At the r2SCAN level, orthorhombic TaNbAs2O10 (Amm2, orthorhombic) shows an average volume per atom of 14.7 Å³ per atom. At the PET-OMAD-S (machine-learned potential) level, tetragonal Ca2SeH2 (I4/mmm, tetragonal) shows a bulk modulus B0 of 59 GPa. According to vdW-DF2, tetragonal TiWGe (I4mm, tetragonal) has an E_form of 0.00 eV/atom. According to r2SCAN, tetragonal Rb2ZrBr6 (I4/m, tetragonal) has a computed E_gap of 3.16 eV. According to PBEsol+D3(BJ), tetragonal NaMgP (P4/nmm, tetragonal) has a computed minimum direct energy gap of 1.624 eV. At the r2SCAN+D3(BJ)-ATM level, hexagonal Sc2S (P6_3mc, hexagonal) shows a DOS within ~0.2 eV of EF of 0.899 states/eV per atom. At the HSE06 level, monoclinic ZrNbVN3 (Cm, monoclinic) (fixed TaNbVN3 cell) shows a DOS within ~0.2 eV of EF of 0.409 states/eV per atom. According to PET-MAD-S 1.6 (machine-learned potential), orthorhombic V5Cu (Cmmm, orthorhombic) has an E_form of 0.04 eV/atom.